Simulation summary

| crystal | space group | system | functional | remark | result |
|---|---|---|---|---|---|
| splitting of chemisorbed PH2 into adsorbed PH and a hydrogen adatom on Si-terminated NiSi2(111) | - | - | rev-vdW-DF2 | this method missed its lab check | activation energy from the adsorbed reactant 0.76 eV |
| amorphous InGaZnO4 (cooled at 270 K/ps) | - | O atom (of a hydroxyl; neighbours Zn at 2.05 Å (which has 4 O), In at 2.22 Å (5 O), In at 2.25 Å (6 O); H at 0.966 Å; 0.97 Å from the defect) at interstitial H (charge +1; as a hydroxyl; nearest metals Zn at 2.5 Å, In at 2.8 Å, In at 2.8 Å, Ga at 3.0 Å and In at 3.1 Å) | LAK ΔSCF on r2SCAN geometries | a learned potential made the glass; without the cell's charged background, about 0.2 eV higher per unit of positive charge | ΔBE(O 1s) relative to the O mean in the defect-free film 1.95 eV |
| amorphous Ga-Zn oxide (Ga:Zn = 1:5) | - | Zn atom (bonded to 4 O; to 5 O without the defect; 2.72 Å from the defect) at an O vacancy (charge +2; the missing O was bonded to 4 Zn; nearest metals Zn at 1.9 Å, Zn at 2.4 Å, Zn at 2.7 Å, Zn at 2.8 Å and Ga at 3.1 Å) | r²SCAN | such values missed their lab check; a learned potential made the glass; includes a lasting rearrangement of the glass | ⁶⁷Zn NMR quadrupolar coupling parameter C_Q 19.8 MHz; asymmetry parameter η of the electric field gradient tensor 0.40 |
| otherwise H-covered Si0.5Ge0.5(001)-2×1 | - | reaction Si2H6(g) → SiH3* + SiH3* (dissociative adsorption) at the two atoms of one dimer (bare Si and bare Si), 2.46 nm² cell | transition-state theory on rev-vdW-DF2//r2SCAN+rVV10 | r2SCAN+rVV10 missed its lab check on barriers; one random arrangement of the alloy | log10 of the rate coefficient in s⁻¹ for crossing the barrier out of the adsorbed state at 800 °C 9.9; log10 of the rate coefficient in s⁻¹ for crossing the barrier out of the adsorbed state at 1000 °C 10.3 |
| β-Si3N4 | P63/m, No. 176 | Si self-interstitial (Si_{i}), total magnetization (μB): 0 for q = +2, 1 for q = +1 | DD-r2SCAN | such values missed their lab check | PL band width W(0 K) for electron capture by the +2 state 0.48 eV; PL FWHM (0 K, hole capture, initial charge +1) 0.44 eV |
| Si4O5N2 on Si(001) | - | Si atom (bonded to 2 O at 1.63 to 1.64 Å and 2 N at 1.71 to 1.75 Å; 3.9 Å from the defect's centre; 1.9 Å into the amorphous Si4O5N2 from the interface) at interstitial H (charge -1; 1.9 Å into the Si from the interface) in a stack | r2SCAN ΔSCF on HSE06 geometries | atoms' shifts narrowly missed their lab check; one small model of the interface; the frozen core made Si's shifts 12% too large in test molecules; includes this model's interface dipole | Si 2p core-level binding-energy shift ΔE_B from the average peak position inside the pristine silicon 2.69 eV |
| wurtzite AlN alloyed with Ga and La at 12.5% and 12.5% of the cation sites, respectively | - | relaxed lattice parameters and positions (zero stress), one Al36Ga6La6N48 SQS, no configurational averaging | r2SCAN+rVV10 | this method missed its lab check | electromechanical coupling factor kt² 5.9 % |
| wz-GaN with a cation-site B concentration of 8.33% | - | (0001) layer biaxially strained by 0%, one Ga44B4N48 quasirandom cell, no configurational averaging | r²SCAN | not checked against measurements | basal-plane static dielectric constant at fixed strain 9.81; ε_zz (static, z ∥ c) at constant strain 11.04 |
| gas-phase dissociation GeCl2(OEt) → GeCl(OEt) + Cl | - | - | PBE0-D3(BJ)//ωB97X-D3(BJ) | not checked against measurements | dissociation energy at 0 K 1.95 eV |
| ZrO2 in the polar orthorhombic Pca2_1 phase | - | (001) film, +3% biaxial strain, homogeneous switching with exchange of the polar and spacer layers | DFT-LDA | not checked against measurements | transition-state energy for polarization switching, relative to the initial polar state 20.9 meV per formula unit; c-axis spontaneous polarization, half the polarization change on switching 46.2 μC cm⁻² |
| Ge_Al in NiAl(100) (Al-terminated, top-plane site) | - | - | RPBE on rescaled rev-vdW-DF2 geometries | the same calculation in rev-vdW-DF2 missed its lab check on pure metals | impurity segregation energy, E(this site) − E(same site type 5.7 Å deep) -1.05 eV |
| a single Rh adatom at an A step (with a square microfacet), with Mn in every second site of its edge, of Rh(111) | - | - | GGA-PBEsol | the same calculation in r2SCAN+rVV10 missed its lab check on barriers; the adatom is metastable, as it's lower once it enters or rearranges the surface; the added element's arrangement is assumed | terrace hopping barrier, upper terrace 0.183 eV; migration barrier along the step bottom, by hopping 0.874 eV; ES barrier for descent by hopping, E_saddle(step) − E_saddle(terrace) 0.494 eV; ΔE_ES for the exchange mechanism, E_TS(descent) − E_TS(terrace) -0.230 eV |
| gaseous SiCl3OC(CH3)(CHC(CH3)(O)) | - | - | PBE0-D3(BJ) | - | magnitude of the electric dipole moment, μ 8.15 D; highest occupied molecular orbital (HOMO) level -7.67 eV; computed E_LUMO − E_HOMO 5.02 eV; zero-point correction 314.2 kJ/mol; standard molar entropy at 298 K 482 J/(mol K) |
| V_O in a-In-Ga-Zn-O (In:Ga:Zn = 2:1:1) | - | 171-atom supercell, sample 5 | HSE06 (relaxed in HSE06) + transition-state theory with r2SCAN prefactors | a learned potential made the glass; not checked against measurements | log10 D (cm²/s) at 100 °C, q = +2 -21.4; log10 D (cm²/s) at 200 °C, q = +2 -17.2; log10 D (cm²/s) at 300 °C, q = +2 -14.5; log10 D (cm²/s) at 400 °C, q = +2 -12.7 |
| gas-phase reaction Ge2H6 → GeH3 + GeH3 | - | - | ωB97M-V//PBE0-D3(BJ) | - | bond dissociation enthalpy at 298 K 282.0 kJ/mol; ΔG_r at 298 K and 1 bar 234 kJ/mol; ΔG_r at 500 K and 1 bar 202 kJ/mol; ΔG_r at 700 K and 1 bar 170 kJ/mol |
| CH4 adsorbed on the hydroxylated bixbyite In2O3 (111) surface (3.4 bridging OH nm⁻²) | - | coverage 0.56 × 10¹⁴ cm⁻², molecular state | r2SCAN+rVV10 | - | deformation energy of the surface 0.00 eV; adsorbate contribution to the deformation energy 0.00 eV; adsorbate-surface interaction energy relative to the deformed fragments -0.29 eV; nonlocal correlation contribution to the adsorption energy (dispersion) -0.15 eV; adsorption ΔZPE 0.03 eV; highest normal-mode wavenumber of the adsorbate in the harmonic approximation 3136 cm^-1 |
| non-polar orthorhombic (Pbcn) HfO2 with Ce on 6.25% of the cation sites | - | clamped to the polar phase's (001) plane at -3% biaxial strain, in its own lowest orientation, one quasi-random Hf30Ce2O64 cell | DFT-LDA | not checked against measurements | computed band-gap energy (counting any defect levels) 2.33 eV |
| hydroxylated (101) face of α-cristobalite SiO2 with 4.9 OH nm⁻² present as single silanols | - | band of the antisymmetric C-H stretch of CH3 bonded to N (the higher in wavenumber of 2 such; 2 modes per cell) at the reacting site after the step O-H* + SiMe2(NMe2)2 → O-SiMe2(NMe2)* + HNMe2, 1.6 nm² surface cell | GGA-PBEsol | not checked against measurements; the product may have lower forms | out-of-plane IR intensity per cell 3.2 km/mol |
| gas-phase dissociative electron attachment e⁻ + ZnCl(NEt2) → Zn(NEt2) + Cl⁻ | - | - | ωB97M-V//ωB97X-D3(BJ) | not checked against measurements | 0 K thermochemical threshold energy 1.11 eV |
| one Ar atom on free-standing pristine monolayer InSe | - | - | transition-state theory on HSE06-D3(BJ) on r2SCAN+rVV10 geometries | not checked against measurements; rough, by a factor of ten or more; no tunnelling | base-10 logarithm of the membrane-crossing rate per opening in s⁻¹ from the gas phase at 1 bar and 25 °C -78.8; base-10 logarithm of the membrane-crossing rate per opening in s⁻¹ from the gas phase at 1 bar and 400 °C -31.6 |
| N2 adsorbed on fluorinated α-Al2O3(0001), with 15.3 bridging F per nm² | - | coverage 0.73 per nm², intact | ωB97M-V//r2SCAN+rVV10 | not checked against measurements | E_ads (negative for stable adsorption) -0.11 eV |
| amorphous multicomponent oxide with In, Ga and Zn cations in a mole ratio of 2:3:1 | - | In atom (bonded to 5 O; 3.97 Å from the defect) at an O vacancy holding one H (charge +1; as H on metal; the missing O was bonded to 2 In, 1 Ga and 1 Zn; nearest metals Ga at 1.8 Å, In at 2.1 Å, Zn at 2.5 Å, In at 2.5 Å and In at 3.6 Å) | HSE06 on r2SCAN geometries | such values missed their lab check, which had only other elements; a learned potential made the glass | quadrupole coupling constant C_Q of ¹¹⁵In 198 MHz |
| threefold-coordinated Ge defect (bonded to three Ge) to which H is added, near the interface of Al2O3 on (001)-oriented Ge | - | interface 1 (Al2O3 on the upper Ge(001) face), 0.3 Å into the Ge | r²SCAN | one site in one model; this method missed its lab check | Ge-H bond distance, charge state 0 1.518 Å; harmonic Ge-H stretching-mode wavenumber (q = 0) 2140 cm^-1; anharmonic germanium-hydrogen stretching wavenumber, charge 0 2062 cm^-1; harmonic ν(Ge-D) at q = 0 1524 cm^-1; Ge-D stretch frequency including anharmonicity, defect charge 0 1484 cm^-1 |
| the reaction SiH2N(C(CH3)(NCH3))(CH3)* → Me-amd* + SiH2* on Ni(111) | - | Me-amd: N,N'-dimethylacetamidinate | harmonic transition-state theory on RPBE//rev-vdW-DF2 | - | log10 of the forward rate coefficient in s⁻¹ at 200 °C 10.0; log10 of the forward rate coefficient in s⁻¹ at 300 °C 10.5; log10 of the forward rate coefficient in s⁻¹ at 400 °C 10.9; log10 of the site-normalized backward rate constant in s⁻¹ at unit coverages, 300 °C 9.6 |
| perovskite polymorph of CaTiO3 | - | (001) layer biaxially strained by +1%, P1 space group | DD-PBE0 on r2SCAN+rVV10 geometries | not checked against measurements | computed band-gap energy 4.00 eV |
| gaseous Si(NH2) | - | name: amidosilicon | CCSD(T)//ωB97X-D3(BJ) | not checked against measurements | IP_vert 6.89 eV; AIE 6.83 eV |
| N3≡Ga• dangling bond near the SiO2/Al0.25Ga0.75N polar-face interfaces | - | 0.6 Å into the Al0.25Ga0.75N from interface 1, the metal face, (0001), of Al0.25Ga0.75N against SiO2, total charge 0, reaction: Ga• + H2 → Ga-H + H | r²SCAN | one path at one site in one model; the H2 is bound to the site; the released atom ends up bonded, not free; not checked against measurements | forward activation energy 1.24 eV; back-reaction barrier, E_b,rev 1.06 eV; reaction energy ΔE_r (E_FS − E_IS) 0.18 eV |
| intermetallic LuPtSn | P-62m, No. 189 | crystal structure from r2SCAN | r2SCAN + SOC | - | ρ₀λ product along a (constant mean free path approximation) 51.2 ×10⁻¹⁶ Ω m²; c-axis ρ₀λ figure of merit in the constant-mean-free-path approximation 14.0 ×10⁻¹⁶ Ω m²; constant-mean-free-path ρλ (harmonic mean over the three principal axes) 27.1 ×10⁻¹⁶ Ω m² |
| Ir(111) with 1/4 ML of substitutional Cr in the topmost layer | - | - | r2SCAN+rVV10 | the program warned about an electronic state; the added element's arrangement is assumed | E_vac − E_F 5.42 eV |
| clean (110) surface of tungsten | - | reaction Hf(NMe2)4 → Hf(NMe2)3* + NMe2* (Hf(NMe2)4 = tetrakis(dimethylamido)hafnium) at a full inhibitor layer of (diethylamino)trimethylsilane (bound by SiMe3(NEt2) → SiC7H18N* + ½ H2; 2.0 per nm²), 1.48 nm² surface unit cell, gas-phase pressure of 10 Pa | transition-state theory on optB88-vdW//r2SCAN+rVV10 | not checked against measurements; an unconfirmed saddle; its electronic state is in doubt; other bonds change too; the inhibitors move aside, over an unknown barrier; the product can fall back, so it assumes a further step that takes 1 s; with estimated vibrations | log10 of the net rate per site in s⁻¹ at 150 °C, ignoring competing reactions -28.8; log10 of the net rate per site in s⁻¹ at 250 °C, ignoring competing reactions -27.1; log10 of the net rate per site in s⁻¹ at 350 °C, ignoring competing reactions -25.9 |
| one additional Cu atom in a densified amorphous SiO2 network | - | in charge state +1, E_F = (E_VBM + E_CBM)/2, averaged over the most favourable site per cell | PBEsol on r2SCAN geometries | not checked against measurements; the glass is a bond-switching model | insertion energy relative to bulk Cu 2.05 eV; insertion energy relative to an isolated Cu atom -2.02 eV |
| zincblende CdTe | - | Zn-for-Cd substitution (Zn_{Cd}), charge state 0, defect concentration 1×10²⁰ cm⁻³, T = 300 K, within the RTA | PBEsol (partly with r2SCAN force constants) + T-matrix and Boltzmann transport | the same calculation in r2SCAN missed its lab check; a lower structure may have been missed; this charge state may not be the stable one | frequency at which the cumulative κ_L reaches 50% of its total 0.70 THz; cutoff phonon mean free path for 50% accumulation of κ_lat 180 nm |